Simulation summary

Calculations on an iron interstitial in zinc-blende Si₀.₅Ge₀.₅ (an ordered alloy, charge 0, spin 1, about Td symmetry, nucleus: Si with 4 Ge at 2.40 to 2.42 Å and 1 Fe at 2.42 Å, 2.42 Å from the atom with the most spin, mean of 4 alike) with r²SCAN on HSE06 geometries (remark: the isotropic part lacks core polarization) yield a ²⁹Si isotropic hyperfine coupling constant of -0.82 MHz and an axial spin-dipolar term b of the ²⁹Si A-tensor (A∥ = a_iso + 2b) of 2.07 MHz.